{"compound": "Sc5In2AlN8", "space_group": "C222", "system": "O substituting for N (next to 1 Al, 1 In and 4 Sc), 1 in 16", "method": "TM", "remark": "doubtful: it includes the strain energy of another functional's geometry", "energy of substitution [eV]": -2.42}
{"compound": "Ag2Zn4AlGaSe8", "space_group": "Amm2", "method": "PBEsol", "harmonic mean of the directional hole effective masses [m0]": 0.224, "E_mix (ref. AgZn2AlSe4 and AgZn2GaSe4, both I-42m) [meV per atom]": 0.064}
{"compound": "LaSF", "space_group": "P4/nmm", "method": "PBEsol", "lattice constant a [Å]": 4.001, "c lattice constant [Å]": 6.899, "density [g/cm^3]": 5.711, "mean nearest-neighbor separation [Å]": 2.668, "mean separation ⟨d⟩ between lanthanum and its 4 closest neighbors [Å]": 2.555, "lab value": "a = 4.02, c = 6.99 Å (PbClF type), density 5.581 g/cm³ (tetragonal PbFCl type, X-ray density)"}
{"compound": "Rh2ZnB", "space_group": "Cmcm", "system": "(110) surface, 11.2 Å film", "method": "HISS", "computed energy band gap [eV]": 0.00}
{"compound": "La5IrGa2 (010) surface", "space_group": "Pbam", "system": "12.1 Å thick film", "method": "HSE12s", "electron work function [eV]": 2.64}
{"compound": "MnB4", "space_group": "Pnnm", "system": "(010) surface, 8.0 Å film", "method": "r2SCAN", "remark": "doubtful", "electron work function [eV]": 5.79}
{"compound": "ordered Sb2S0.5Te2.5", "system": "neutral S_Sb (site 3 of 4) in a sheet, 20-atom host supercell, chemical potentials taken from the elemental phases", "method": "PET-OMat-S (machine-learned potential)", "defect formation energy [eV]": 1.09}
{"compound": "CsBaIrH6 (110) surface", "space_group": "F-43m", "system": "5.8 Å thick film", "method": "rSCAN", "valence band maximum below the vacuum level [eV]": 4.12}